Within r²SCAN, a Ga atom (bonded to 4 O and 1 H; to 4 O without the defect; 1.79 Å from the defect) at an O vacancy holding one H (charge +1; as H on metal; the missing O was bonded to 1 In and 3 Ga; nearest metals Ga at 1.9 Å, Ga at 1.9 Å, Ga at 2.4 Å, In at 2.7 Å and Ga at 3.2 Å) in a-InGaO (In:Ga = 1:2) (remark: such values missed their lab check; a learned potential made the glass) is found to have a nuclear quadrupole coupling constant C_Q of ⁷¹Ga of 12.8 MHz and an electric-field-gradient (EFG) asymmetry η of 0.86.
Within HSE06 on r2SCAN geometries, a Ga atom (bonded to 5 O; 3.56 Å from the defect) at an O vacancy holding one H (charge -1; as H on metal; the missing O was bonded to 2 Ga and 1 Zn; nearest metals Ga at 1.4 Å, Zn at 1.8 Å, Ga at 2.2 Å, Ga at 3.1 Å and Ga at 3.2 Å) in a-GaZnO (Ga:Zn = 2:1) (remark: such values missed their lab check; a learned potential made the glass; metals trap two of the electrons) is found to have a nuclear quadrupole coupling constant C_Q of ⁷¹Ga of 15.0 MHz.
Within HSE06 on r2SCAN geometries, a Ga atom (bonded to 4 O; 3.60 Å from the defect) at an O vacancy (charge 0; the missing O was bonded to 2 In and 2 Zn; nearest metals In at 1.5 Å, Zn at 1.8 Å, Zn at 2.2 Å, Ga at 3.0 Å and In at 3.1 Å) in amorphous phase of In-Ga-Zn-O with 1:1:4 cation stoichiometry (remark: such values missed their lab check; a learned potential made the glass) is found to have a nuclear quadrupole coupling constant C_Q of ⁷¹Ga of -27.3 MHz.
A Ga atom (bonded to 4 O; 3.47 Å from the defect) at interstitial H (charge -1; as a hydroxyl; nearest metals Ga at 2.4 Å, Zn at 2.4 Å, Ga at 2.5 Å, Ga at 2.5 Å and In at 2.8 Å) in amorphous phase of In-Ga-Zn-O with 1:4:1 cation stoichiometry was studied in HSE06 on r2SCAN geometries (remark: such values missed their lab check; a learned potential made the glass; metals trap two of the electrons, and in HSE06 such forms are almost never as stable as charge +1), where its nuclear quadrupole coupling constant C_Q of ⁷¹Ga equals -19.1 MHz.
A Ga atom (bonded to 5 O; 3.71 Å from the defect) at an O vacancy holding one H (charge -1; as H on metal; the missing O was bonded to 2 In and 2 Zn; nearest metals In at 1.7 Å, In at 2.1 Å, Zn at 2.3 Å, Zn at 2.3 Å and In at 3.2 Å) in amorphous phase of In-Ga-Zn-O with 4:2:3 cation stoichiometry was studied in LAK on r2SCAN geometries (remark: such values missed their lab check; a learned potential made the glass; metals trap two of the electrons, and in HSE06 such forms are almost never as stable as charge +1), where its nuclear quadrupole coupling constant C_Q of ⁷¹Ga equals 17.0 MHz.
A Ga atom (bonded to 4 O; to 5 O without the defect; 2.51 Å from the defect) at an O vacancy with one H 2.8 Å away (charge -1; as H on metal; the missing O was bonded to 3 Ga; the metals nearest to the vacant site are Ga at 1.5 Å, Ga at 1.6 Å, Ga at 2.5 Å, Zn at 3.3 Å and Zn at 3.7 Å) in amorphous Ga-Zn oxide (Ga:Zn = 1:2) was studied in LAK on r2SCAN geometries (remark: such values missed their lab check; a learned potential made the glass; metals trap two of the electrons, and in HSE06 such forms are almost never as stable as charge +1), where its nuclear quadrupole coupling constant C_Q of ⁷¹Ga equals -20.9 MHz.
Within r²SCAN, a Ga atom (bonded to 4 O; 2.92 Å from the defect) at interstitial H (charge +1; as a hydroxyl; nearest metals Zn at 2.3 Å, Ga at 2.6 Å, Ga at 2.6 Å, Zn at 2.6 Å and Zn at 2.7 Å) in amorphous Ga-Zn oxide (Ga:Zn = 1:1) (remark: such values missed their lab check; a learned potential made the glass) is found to have a nuclear quadrupole coupling constant C_Q of ⁷¹Ga of 10.1 MHz and an electric-field-gradient (EFG) asymmetry η of 0.75.
Within r²SCAN, a Ga atom (bonded to 5 O; 3.89 Å from the defect) at an O vacancy (charge 0; the missing O was bonded to 2 In and 1 Zn; nearest metals In at 1.9 Å, Zn at 2.3 Å, Zn at 2.6 Å, In at 2.7 Å and Zn at 3.2 Å) in amorphous phase of In-Ga-Zn-O with 2:1:2 cation stoichiometry (remark: such values missed their lab check; a learned potential made the glass; it may ionize in a larger cell) is found to have a nuclear quadrupole coupling constant C_Q of ⁷¹Ga of -18.3 MHz and an electric-field-gradient (EFG) asymmetry η of 0.21.
A Ga atom (bonded to 4 O; 3.70 Å from the defect) at interstitial H (charge +1; as a hydroxyl; nearest metals Ga at 2.5 Å, In at 2.7 Å, In at 2.9 Å, Zn at 3.1 Å and Ga at 3.1 Å) in amorphous In-Ga-Zn oxide (In:Ga:Zn = 2:3:1) was studied in LAK on r2SCAN geometries (remark: such values missed their lab check; a learned potential made the glass), where its nuclear quadrupole coupling constant C_Q of ⁷¹Ga equals -13.5 MHz.
A Ga atom (bonded to 4 O; 3.95 Å from the defect) at an O vacancy holding one H (charge +1; as H on metal; the missing O was bonded to 3 Ga; nearest metals Ga at 1.7 Å, Ga at 1.9 Å, Ga at 2.8 Å, Ga at 2.9 Å and Ga at 3.2 Å) in amorphous Ga2O3 (a-Ga2O3) was studied in r²SCAN (remark: such values missed their lab check; a learned potential made the glass), where its nuclear quadrupole coupling constant C_Q of ⁷¹Ga equals 17.3 MHz and its electric-field-gradient (EFG) asymmetry η equals 0.39.
A Ga atom (neighbours O at 1.81, 1.84 and 1.87 Å; H at 1.57 Å; nearest metal Ga at 2.94 Å; 1.57 Å from the defect) at interstitial H (charge -1; as H on metal; nearest metals Ga at 1.6 Å, Ga at 2.3 Å, Ga at 2.4 Å, Ga at 2.9 Å and In at 3.2 Å) in a-InGaO (In:Ga = 1:5) was studied in r²SCAN (remark: such values missed their lab check; a learned potential made the glass; usually not the lowest form at this charge), where its nuclear quadrupole coupling constant C_Q of ⁷¹Ga equals -15.6 MHz and its electric-field-gradient (EFG) asymmetry η equals 0.34.
Within LAK on r2SCAN geometries, a Ga atom (bonded to 4 O; 3.38 Å from the defect) at an O vacancy holding one H (charge +1; as H on metal; the missing O was bonded to 1 In, 1 Ga and 1 Zn; nearest metals Ga at 1.9 Å, Zn at 1.9 Å, In at 2.2 Å, Ga at 3.5 Å and Ga at 3.5 Å) in a-InGaZnO4 (cooling rate 3 K/ps) (remark: such values missed their lab check; a learned potential made the glass) is found to have a nuclear quadrupole coupling constant C_Q of ⁷¹Ga of 18.4 MHz.
A Ga atom (bonded to 4 O; 3.97 Å from the defect) at interstitial H (charge -1; as a hydroxyl; nearest metals Ga at 2.5 Å, Zn at 2.6 Å, Ga at 2.7 Å, Zn at 2.8 Å and Ga at 3.0 Å) in amorphous Ga-Zn oxide (Ga:Zn = 5:1) was studied in LAK on r2SCAN geometries (remark: such values missed their lab check; a learned potential made the glass; metals trap two of the electrons), where its nuclear quadrupole coupling constant C_Q of ⁷¹Ga equals 29.0 MHz.
A Ga atom (bonded to 4 O; 3.57 Å from the defect) at an O vacancy with one H 2.5 Å away (charge -1; as H on metal; the missing O was bonded to 2 In, 1 Ga and 1 Zn; the metals nearest to the vacant site are In at 1.8 Å, In at 1.9 Å, Ga at 2.3 Å, Zn at 2.5 Å and Zn at 3.7 Å) in amorphous phase of In-Ga-Zn-O with 1:3:2 cation stoichiometry was studied in r²SCAN (remark: such values missed their lab check; a learned potential made the glass; metals trap two of the electrons, and in HSE06 such forms are almost never as stable as charge +1), where its nuclear quadrupole coupling constant C_Q of ⁷¹Ga equals -9.8 MHz and its electric-field-gradient (EFG) asymmetry η equals 0.89.
Within HSE06 on r2SCAN geometries, a Ga atom (bonded to 4 O; 3.76 Å from the defect) at two interstitial H from a split H2 (charge 0; as one H on metal and a hydroxyl; the metals nearest to either H are Zn at 1.6 Å, Zn at 1.9 Å, Ga at 2.3 Å, Zn at 2.5 Å and In at 2.7 Å) in amorphous In-Ga-Zn oxide (In:Ga:Zn = 3:1:2) (remark: such values missed their lab check; a learned potential made the glass; includes a lasting rearrangement of the glass) is found to have a nuclear quadrupole coupling constant C_Q of ⁷¹Ga of -15.9 MHz.
Within HSE06 on r2SCAN geometries, a Ga atom (bonded to 4 O; 3.97 Å from the defect) at interstitial H (charge -1; as H on metal; nearest metals Ga at 1.5 Å, In at 2.0 Å, In at 2.8 Å, Ga at 3.1 Å and In at 3.5 Å) in a-InGaO (In:Ga = 1:1) (remark: such values missed their lab check; a learned potential made the glass; usually not the lowest form at this charge) is found to have a nuclear quadrupole coupling constant C_Q of ⁷¹Ga of 26.6 MHz.
Within LAK on r2SCAN geometries, a Ga atom (bonded to 5 O at 1.85 to 2.31 Å) in amorphous In-Ga-Zn oxide (In:Ga:Zn = 3:1:1) (defect-free, quenched sample 6) (remark: such values missed their lab check; a learned potential made the glass) is found to have a nuclear quadrupole coupling constant C_Q of ⁷¹Ga of -21.4 MHz.
Within HSE06 on r2SCAN geometries, a Ga atom (bonded to 5 O; 3.42 Å from the defect) at interstitial H (charge +1; as a hydroxyl; nearest metals Ga at 2.3 Å, In at 2.6 Å, Ga at 2.8 Å, Ga at 2.8 Å and Ga at 2.9 Å) in amorphous phase of In-Ga-Zn-O with 1:2:1 cation stoichiometry (remark: such values missed their lab check; a learned potential made the glass) is found to have a nuclear quadrupole coupling constant C_Q of ⁷¹Ga of -15.8 MHz.
Within r²SCAN, a Ga atom (bonded to 4 O; 2.55 Å from the defect) at interstitial H (charge +1; as a hydroxyl; nearest metals Zn at 2.4 Å, Ga at 2.5 Å, In at 2.7 Å, In at 2.7 Å and In at 3.0 Å) in amorphous phase of In-Ga-Zn-O with 5:1:6 cation stoichiometry (remark: such values missed their lab check; a learned potential made the glass; includes a lasting rearrangement of the glass) is found to have a nuclear quadrupole coupling constant C_Q of ⁷¹Ga of 14.6 MHz and an electric-field-gradient (EFG) asymmetry η of 0.12.
A Ga atom (bonded to 4 O; 3.96 Å from the defect) at an O vacancy holding one H (charge -1; as H on metal; the missing O was bonded to 4 In; nearest metals In at 1.8 Å, In at 2.1 Å, In at 2.5 Å, In at 2.5 Å and Ga at 3.4 Å) in amorphous phase of In-Ga-Zn-O with 4:1:1 cation stoichiometry was studied in r²SCAN (remark: such values missed their lab check; a learned potential made the glass; it may ionize in a larger cell; metals trap two of the electrons, and in HSE06 such forms are almost never as stable as charge +1), where its nuclear quadrupole coupling constant C_Q of ⁷¹Ga equals 8.0 MHz and its electric-field-gradient (EFG) asymmetry η equals 0.57.
Within r²SCAN, a Ga atom (bonded to 4 O; 3.15 Å from the defect) at an O vacancy holding one H (charge -1; as H on metal; the missing O was bonded to 2 In, 1 Ga and 1 Zn; nearest metals In at 2.0 Å, In at 2.2 Å, Zn at 2.5 Å, Ga at 3.0 Å and Zn at 3.1 Å) in amorphous phase of In-Ga-Zn-O with 2:1:3 cation stoichiometry (remark: such values missed their lab check; a learned potential made the glass; metals trap two of the electrons, and in HSE06 such forms are almost never as stable as charge +1) is found to have a nuclear quadrupole coupling constant C_Q of ⁷¹Ga of 18.9 MHz and an electric-field-gradient (EFG) asymmetry η of 0.61.
Within LAK on r2SCAN geometries, a Ga atom (with a share of the trapped electrons; neighbours O at 1.94, 2.04 and 2.04 Å; H at 1.73 Å; nearest metal In at 2.66 Å; 1.53 Å from the defect) at an O vacancy holding one H (charge -1; as H on metal; the missing O was bonded to 1 In, 1 Ga and 1 Zn; nearest metals Ga at 1.5 Å, In at 1.9 Å, Zn at 2.4 Å, Ga at 3.4 Å and Ga at 3.6 Å) in amorphous phase of In-Ga-Zn-O with 2:1:1 cation stoichiometry (remark: such values missed their lab check; a learned potential made the glass; it may ionize in a larger cell; metals trap two of the electrons, and in HSE06 such forms are almost never as stable as charge +1) is found to have a nuclear quadrupole coupling constant C_Q of ⁷¹Ga of 16.0 MHz and an electric-field-gradient (EFG) asymmetry η of 0.77.